osmium monosilicide in Pm-3m, Os excess of 0.2 at.% by r2SCAN + dilute-defect thermodynamics (remark: this method missed its lab check on diffusion in compounds; a lower path may exist; uses lower magnetic states in which it wasn't relaxed) → effective activation energy at 300 °C of diffusion by the divacancy, formation plus migration 4.71 eV, effective activation energy at 300 °C of diffusion by the Os interstitial, formation plus migration 8.86 eV
ZrAl in Cmcm, 0.2 at.% excess Zr by PBEsol + dilute-defect thermodynamics (remark: the same calculation in r2SCAN missed its lab check on diffusion in compounds; a lower path may exist) → effective activation energy at 300 °C of diffusion by the divacancy, formation plus migration (along c) 5.36 eV
palladium silicide in P-62m, Pd excess of 0.2 at.% by r2SCAN + dilute-defect thermodynamics (remark: this method missed its lab check on diffusion in compounds; a lower path may exist; may depend on the cell's size; the crystal distorts easily, so it may depend on the cell) → effective activation energy at 300 °C of diffusion by the divacancy, formation plus migration (in the basal plane) 2.56 eV
Al3Ti in I4/mmm, 0.2 at.% excess Ti, D022 structure by r2SCAN + dilute-defect thermodynamics (remark: this method missed its lab check on diffusion in compounds; a lower path may exist) → effective activation energy at 300 °C of diffusion by the divacancy, formation plus migration (along c) 6.47 eV
Al₂Ti in Cmmm, 0.2 at.% Ti excess, a < b by PBEsol + dilute-defect thermodynamics (remark: the same calculation in r2SCAN missed its lab check on diffusion in compounds; a lower path may exist) → effective activation energy at 300 °C of diffusion by the divacancy, formation plus migration (along a) 4.88 eV, effective activation energy at 300 °C of diffusion by the Ti interstitial, formation plus migration (along a) 4.61 eV
AuAl2 in Fm-3m, 0.2 at.% excess Al by PBEsol + dilute-defect thermodynamics (remark: the same calculation in r2SCAN missed its lab check on diffusion in compounds; a lower path may exist) → effective activation energy at 300 °C of diffusion by the divacancy, formation plus migration 3.86 eV